{"compound": "otherwise H-terminated Si(001)-(2×1)", "system": "reaction GeH2* → Ge* + H2(g) (elimination from an adsorbed fragment; the group's H leaves with one of its own H atoms) bridging neighbouring atoms of two dimers in one row (Si and Si), 2.36 nm² surface cell", "method": "transition-state theory on RPBE//r2SCAN+rVV10", "remark": "not checked against measurements", "log10 of the rate constant in s⁻¹ at 400 °C": 2.8, "log10 of the rate constant in s⁻¹ at 600 °C": 5.3, "log10 of the rate constant in s⁻¹ at 800 °C": 6.9, "log10 of the rate constant in s⁻¹ at 1000 °C": 8.0}
{"compound": "amorphous SiO2 with 4.1 OH per nm²", "system": "etch step (*O)2SiF(OH) + HF(g) + H2O(g) → (*O)SiF2(OH) + *OH + H2O(g) (HF breaking the Si-O back bond, with H2O as the proton's relay), at a site where one Si atom starts bonded to F at 1.59, O at 1.59, O at 1.61, O at 1.63 Å, 1.45 nm² cell", "method": "transition-state theory on ωB97M-V//r2SCAN+rVV10 with a CCSD(T) cluster correction", "remark": "r2SCAN+rVV10 missed its lab check on barriers; one patch of a glass that a learned potential made; one site of one small amorphous model; the products lie above the transition state; the reference surface relaxed to a lower form; the surface is metastable, as it has a lower form", "log10 k_f (s⁻¹) at 25 °C, from an intermediate over the barrier": 8.9, "log10 k_f (s⁻¹) at 250 °C, from an intermediate over the barrier": 11.2}
{"compound": "otherwise H-terminated Si(001)-(2×1)", "system": "reaction PH3(g) → PH2* + H* (dissociative adsorption) at the two atoms of one dimer (bare Ge and bare Ge), 2.36 nm² surface cell", "method": "transition-state theory on rev-vdW-DF2//r2SCAN+rVV10", "remark": "r2SCAN+rVV10 missed its lab check on barriers", "log10 of the surface reaction rate constant in s⁻¹, starting from the adsorbed state, at 800 °C": 8.9, "log10 of the surface reaction rate constant in s⁻¹, starting from the adsorbed state, at 1000 °C": 9.5}